Task: estimate the RPBE on rescaled rev-vdW-DF2 geometries result for a layer of atomic N on the Mo(111) surface (5.8 nitrogen atoms per square nanometer) (remark: the same calculation in rev-vdW-DF2 missed its lab check on pure metals).
Answer: average N adsorption energy referenced to gaseous NH3 less 3/2 H2, negative if exothermic -0.33 eV

Q: What does BEEF-vdW on rescaled rev-vdW-DF2 geometries give for a layer of atomic N on the Si-terminated hexagonal MoSi2(10-11) surface (9.8 nitrogen atoms per square nanometer) (remark: the same calculation in rev-vdW-DF2 missed its lab check on pure metals; the layer reconstructs the surface, and other reconstructions may be lower)?
A: The average N adsorption energy referenced to gaseous NH3 less 3/2 H2, negative if exothermic is 0.17 eV.

Q: What does RPBE on rescaled rev-vdW-DF2 geometries give for a layer of atomic N on the Si-terminated MnP-type RhSi(011) surface (lattice parameters b < a < c, 10.1 N atoms per nm²) (remark: the same calculation in rev-vdW-DF2 missed its lab check on pure metals; metastable, as a structure with a displaced host atom lies over 1 eV lower)?
A: The average N adsorption energy referenced to gaseous NH3 less 3/2 H2, negative if exothermic is 1.73 eV.